unsupported (010) nanosheet comprising 6 cationic layers of m-Hf$_{0.5}$Zr$_{0.5}$O$_2$ (P21/c), hafnium and zirconium in alternating planes, 1 × (replacement of 3 O with 2 N) on each side per 27 Å² surface cell
functional: r2SCAN+rVV10
remark: not checked against measurements
mean bond length of nitrogen with 4 cation neighbours on the face of higher vacuum level E$_{vac}$: 2.24 angstrom
mean Bader charge on N atoms coordinated to 4 cations on the higher-vacuum-level face: -1.75 e
mean bond length of oxygen with 2 cation neighbours on the face of higher vacuum level E$_{vac}$: 1.96 angstrom
mean Bader charge on O atoms coordinated to 2 cations on the higher-vacuum-level face: -1.24 e

vacuum-separated ZrO$_2$ (001) slab containing 6 cation planes and constructed from the non-centrosymmetric orthorhombic structure (space group Pca2_1), polar axis c, with 1 × (3 O replaced by 2 N) on each face per 27 Å² cell, faces named by its polarization as cut
functional: r2SCAN+rVV10
remark: not checked against measurements; the film left that phase as it relaxed, and what it became depends on the search
mean bond distance from N to its 4 nearest-neighbor cations at the surface the polarization points away from: 2.19 angstrom
average Bader charge of N bonded to 4 cations at the negative polar face: -1.75 e
mean bond distance from O to its 2 nearest-neighbor cations at the surface the polarization points away from: 2.04 angstrom
average Bader charge of O bonded to 2 cations at the negative polar face: -1.29 e
mean bond distance from O to its 3 nearest-neighbor cations at the surface the polarization points away from: 2.10 angstrom
average Bader charge of O bonded to 3 cations at the negative polar face: -1.33 e

a free-standing (101) film of 8 cation layers cut from polar orthorhombic (Pca21) HfO2, polar axis c, with 1 × (O replaced by N on the positive face and O replaced by F on the negative face) per 36 Å² cell
functional: r2SCAN+rVV10
remark: not checked against measurements
mean bond length of N bound to 4 cations (inside the film): 2.14 Å
mean Bader charge of N bound to 4 cations (inside the film): -1.65 e